First-principles data

Crystal; Method; Remark; Calculated band-gap energy of the gate insulator [eV]
amorphous Al0.7Ti0.3O1.41N0.16 on GaN; dielectric-dependent PBE0; a learned potential made the glass; 5.374
Hf₀.₉Al₀.₁O₁.₉₅ on a Si substrate; dielectric-dependent PBE0; "a learned potential made the glass; this method failed its lab check"; 6.067